dissociation of adsorbed HI into adsorbed H and I on Si-terminated TaSi2(10-12) precovered with 6.5 I per nm², slab area 1.53 × 10⁻¹⁴ cm² per cell / rev-vdW-DF2 (remark: this method missed its lab check on clean surfaces' barriers; the surface itself rearranges; an adsorbed state may be short-lived; the barrier may be too high, as the path starts above the reactants' lowest state; the layer rearranges into a higher form than its reference, and a lower one may exist; the search may have missed a lower arrangement of the layer) / transition-state energy relative to the adsorbed reactant: 1.05 eV
amorphous gallium zinc oxide with an atomic Ga:Zn ratio of 2:1, O atom (bonded to 2 Ga and 1 Zn; 2.92 Å from the defect) at an O vacancy (charge 0; the missing O was bonded to 3 Ga; nearest metals Ga at 1.4 Å, Ga at 1.5 Å, Ga at 2.8 Å, Ga at 3.4 Å and Ga at 3.6 Å) / r²SCAN (remark: not checked against measurements; a learned potential made the glass; includes a lasting rearrangement of the glass; with the core hole its sign may differ) / initial-state O 1s binding energy relative to the average for oxygen in the defect-free film: -0.03 eV / O 1s binding energy shift in the initial-state approximation, relative to the same atom without the defect: -0.24 eV
reaction Ru(dmpd)2* → Ru(CH3C(CH)CHC(CH2)CH3)(dmpd)* + H* on Ru(0001) precovered with 5.0 O per nm², 1.59 nm² cell, dmpd: 2,4-dimethylpentadienyl / rev-vdW-DF2 / C–H distance in the transition state, breaking bond: 1.59 Å / ν‡ (magnitude of the imaginary frequency, fixed slab): 641 cm^-1 / total net Bader charge of the adsorbed species in the TS geometry: 0.03 e / ZPE correction to Ea,fwd: -0.17 eV
baddeleyite-type hafnia, pair made of C substituting for O and W substituting for Hf (C(O)–W(Hf)), charge -2, spin 1, on the O site with 4 Hf at a mean 2.20 Å, about C1 symmetry, nucleus: Hf with 6 O at 2.08 to 2.27 Å and 1 C at 2.16 Å, 3.26 Å from the atom with the most spin / r2SCAN on HSE06 geometries (remark: hardly checked against measurements for such a metal; the isotropic part lacks core polarization) / isotropic hyperfine coupling constant of ¹⁷⁷Hf: 20.4 MHz / axial part (A∥ − A_iso)/2 of the ¹⁷⁷Hf hyperfine tensor: -0.54 MHz